- F at the Σ3 (111)[1-10] symmetric tilt grain boundary in fcc Ir, one solute atom per 0.77 nm²: RPBE (remark: the same calculation in r2SCAN missed its lab check) E_seg at the most favorable segregation site, relative to a substitutional site in bulk Ir (negative if bound) -0.27 eV